DFT results

At the r2SCAN+rVV10 level, a surface Si atom (bonded to 3 Si, and to Mo of the adsorbate; 0.3 Å below the adsorbate-free surface's top heavy atom) beside the adsorbed product of the step MoO2Cl2 → MoO2Cl* + Cl* on clean Si(100)-p(2×2) with buckled dimers (adsorbed at an areal density of 0.85/nm²) (remark: the product may have lower forms) shows a min. Si-Si bond distance of 2.37 Å, a length of the longest silicon–silicon bond of 2.41 Å and a d(Si–Mo_ads) of 2.50 Å.

According to r2SCAN with semicore states, a Zn atom (bonded to 4 O at 1.89 to 2.07 Å) in amorphous InGaZnO4 (cooled at 3 K/ps) (defect-free, quenched sample 2) (remark: such values missed their lab check; a learned potential made the glass) has a ⁶⁷Zn quadrupole coupling C_Q (eQV_zz/h) of -22.1 MHz.